{"compound": "TaW3N4", "space_group": "Pmm2", "system": "neutral H interstitial, 32-atom cell", "method": "HSE03", "D(E) averaged from about 0.4 eV below to about 0.4 eV above E_F [states/eV per atom]": 0.349}
{"compound": "scandium iron germanide (ScFeGe)", "space_group": "P4/nmm", "system": "iron-site chromium, 1-in-8 replacement", "method": "PBEsol", "D(E) averaged from about 0.4 eV below to about 0.4 eV above E_F [states/eV per atom]": 0.939, "spin polarization around the Fermi energy [%]": -24.69, "cell spin magnetic moment [Bohr magnetons]": 10.97, "maximum local spin moment [Bohr magnetons]": 1.732}
{"compound": "ordered LaRh₂Ge₁.₅Si₀.₅", "space_group": "P4̄m2", "system": "neutral antisite germanium on the silicon sublattice, 40-site supercell", "method": "vdW-DF3-opt2", "D(E) averaged from about 0.4 eV below to about 0.4 eV above E_F [states/eV per atom]": 0.617}
{"compound": "YB₂C", "space_group": "Pbam", "system": "boron-site sulfur (next to 1 B and 2 C), 1-in-16 replacement", "method": "r2SCAN+SOC", "D(E) averaged from about 0.4 eV below to about 0.4 eV above E_F [states/eV per atom]": 0.210}
{"compound": "InGa3N2As2", "space_group": "Cmm2", "system": "O substituting for N, 1 in 8", "method": "HSEsol", "D(E) averaged from about 0.4 eV below to about 0.4 eV above E_F [states/eV per atom]": 0.074}
{"compound": "CuAl5", "space_group": "P4/mmm", "system": "Zn substituting for Al (site 1 of 3), 1 in 20", "method": "SCAN+rVV10", "D(E) averaged from about 0.4 eV below to about 0.4 eV above E_F [states/eV per atom]": 0.329}
{"compound": "Zr₂TiCN₂", "space_group": "P3m1", "method": "r2SCAN", "D(E) averaged from about 0.4 eV below to about 0.4 eV above E_F [states/eV per atom]": 0.307}
{"compound": "TaMo₃Se₆Te₂", "space_group": "P1", "system": "tellurium-site bromine (next to 1 Mo and 2 Ta), 1-in-4 replacement", "method": "rev-vdW-DF2", "D(E) averaged from about 0.4 eV below to about 0.4 eV above E_F [states/eV per atom]": 0.248}
{"compound": "hafnium molybdenum germanide (Hf₅Mo₅Ge₆)", "space_group": "P321", "method": "HSE06", "D(E) averaged from about 0.4 eV below to about 0.4 eV above E_F [states/eV per atom]": 0.472}
{"compound": "calcium scandium zinc sulfide (Ca₃Sc₃ZnS₈)", "space_group": "R3̄m", "system": "sulfur-site nitrogen (6-fold site), 1-in-16 replacement", "method": "r2SCAN+SOC", "D(E) averaged from about 0.4 eV below to about 0.4 eV above E_F [states/eV per atom]": 0.158}
{"compound": "manganese palladium phosphide (MnPdP)", "space_group": "P4/nmm", "system": "neutral palladium vacancy defect, 24-site supercell", "method": "TM", "D(E) averaged from about 0.4 eV below to about 0.4 eV above E_F [states/eV per atom]": 0.465, "spin polarization around the Fermi energy [%]": -39.91, "cell spin magnetic moment [Bohr magnetons]": 15.64, "maximum local spin moment [Bohr magnetons]": 2.085}
{"compound": "Hf2GaN", "space_group": "R3m", "method": "vdW-DF2", "D(E) averaged from about 0.4 eV below to about 0.4 eV above E_F [states/eV per atom]": 0.348}
{"compound": "TiCuNi₄ intermetallic", "space_group": "R3m", "method": "r2SCAN", "D(E) averaged from about 0.4 eV below to about 0.4 eV above E_F [states/eV per atom]": 1.028, "shear modulus (VRH average) [GPa]": 94.30, "modulus of elasticity (Hill average) [GPa]": 244.8, "ΔE_mix vs. F4̄3m TiCu₅ and F4̄3m TiNi₅ [meV per atom]": 5.173, "Hill-averaged Poisson ratio": 0.298, "longitudinal wave velocity of the polycrystalline aggregate [km/s]": 6.300}
{"compound": "Mn₄Co₅Ni intermetallic", "space_group": "P4/mmm", "system": "neutral antisite nickel on the manganese sublattice (14-fold site), 40-site supercell", "method": "r2SCAN+rVV10", "D(E) averaged from about 0.4 eV below to about 0.4 eV above E_F [states/eV per atom]": 0.841, "spin polarization around the Fermi energy [%]": 0.32, "cell spin magnetic moment [Bohr magnetons]": 80.7, "maximum local spin moment [Bohr magnetons]": 3.316}
{"compound": "titanium gallium carbide (Ti₂GaC)", "space_group": "R3̄m", "system": "neutral gallium vacancy defect, 64-site supercell", "method": "r2SCAN", "D(E) averaged from about 0.4 eV below to about 0.4 eV above E_F [states/eV per atom]": 0.394}
{"compound": "ordered Ag₂Te₀.₅S₂.₅", "space_group": "I4/m", "method": "PBEsol", "D(E) averaged from about 0.4 eV below to about 0.4 eV above E_F [states/eV per atom]": 0.450}